NaZnSb (sodium zinc antimonide) (P4/nmm) was studied in DFT (r2SCAN), where its interband ε2 (3 eV) equals 15 and its interband ε2 (5 eV) equals 10.
Within DFT (r2SCAN), Ni9 V1 Zn2 (P4/mmm) is found to have an interband ε2 (0.5 eV) of 56, an interband ε2 (0.75 eV) of 67, an interband ε2 (1 eV) of 78, an interband ε2 (1.25 eV) of 74, an interband ε2 (1.5 eV) of 57 and an interband ε2 (2 eV) of 30.
Ga1 Ge1 Na1 Te3 (Cmcm) was studied in r²SCAN+rVV10, where its interband ε2 (3 eV) equals 18 and its interband ε2 (5 eV) equals 8.8.
Pd2 Pt1 Zr1 (Cmcm) was studied in DFT (r2SCAN), where its interband ε2 (3 eV) equals 24 and its interband ε2 (5 eV) equals 11.
Ag3 Au1 Ba2 Zn4 (P4̄m2) was studied in DFT (r2SCAN), where its interband ε2 (3 eV) equals 4.9 and its interband ε2 (5 eV) equals 4.1.
Al2 Si1 Sn1 Y2 (Amm2) was studied in DFT (r2SCAN), where its interband ε2 (0.5 eV) equals 30, its interband ε2 (0.75 eV) equals 34, its interband ε2 (1 eV) equals 32, its interband ε2 (1.25 eV) equals 26, its interband ε2 (1.5 eV) equals 24 and its interband ε2 (2 eV) equals 22.
Within r²SCAN+rVV10, La1 P1 Te1 (P2₁/m) is found to have an interband ε2 (3 eV) of 11 and an interband ε2 (5 eV) of 11.
Within DFT (r2SCAN), Mg1 Sn1 Zr2 (I4/mmm) is found to have an interband ε2 (3 eV) of 17 and an interband ε2 (5 eV) of 10.